DFT results

* aluminum arsenide (AlAs), Al-vacancy-assisted migration of Al-site Ti, path: the lowest for long-range travel, charge -2: DFT-r2SCAN (remark: not checked against measurements) migration barrier at a hydrostatic volume change of -1.5% 1.660 eV, migration barrier at a hydrostatic volume change of +1.5% 1.708 eV, migration barrier at -2% biaxial strain in the (001) plane in the most favourable orientation 1.505 eV, migration barrier at -1% strain under uniaxial stress along [110] in the most favourable orientation 1.636 eV, migration barrier at +1% strain under uniaxial stress along [110] in the most favourable orientation 1.670 eV
* Au, Au-vacancy-assisted migration of Au-site Mo, path: the lowest for long-range travel: DFT-PBEsol (remark: this method missed its lab check) migration barrier at a hydrostatic volume change of -1.5% 1.623 eV, migration barrier at a hydrostatic volume change of +1.5% 1.498 eV, migration barrier at +2% biaxial strain in the (111) plane in the most favourable orientation 1.511 eV, migration barrier at -1% strain under uniaxial stress along [100] in the most favourable orientation 1.534 eV, migration barrier at +1% strain under uniaxial stress along [100] in the most favourable orientation 1.494 eV
* anatase TiO2 in No. 141, migration of the Ni interstitial, path: the lowest for long-range travel, charge +2: DFT-r2SCAN (remark: a rival form or path lies close; the supercell may bias an open shell's anisotropy; not checked against measurements) migration barrier at a hydrostatic volume change of -1.5% 0.672 eV, migration barrier at a hydrostatic volume change of +1.5% 0.616 eV, migration barrier at -2% biaxial strain in the (001) plane 0.516 eV, migration barrier at +2% biaxial strain in the (001) plane 0.768 eV, migration barrier at -1% strain under uniaxial stress along [100] in the most favourable orientation 0.565 eV, migration barrier at +1% strain under uniaxial stress along [100] in the most favourable orientation 0.620 eV
* Pt, Pt-vacancy-assisted migration of Pt-site Ge, path: the lowest for long-range travel: DFT-PBEsol (remark: this method missed its lab check) migration barrier at a hydrostatic volume change of -1.5% 1.025 eV, migration barrier at a hydrostatic volume change of +1.5% 0.900 eV, migration barrier at -2% biaxial strain in the (111) plane in the most favourable orientation 0.949 eV, migration barrier at +2% biaxial strain in the (111) plane in the most favourable orientation 0.879 eV, migration barrier at -1% strain under uniaxial stress along [100] in the most favourable orientation 0.947 eV, migration barrier at +1% strain under uniaxial stress along [100] in the most favourable orientation 0.904 eV